Simulation summary

GGA-PBEsol run on Li3SrGaTe4 (P-43m) finished: lattice constant a = 6.520 Å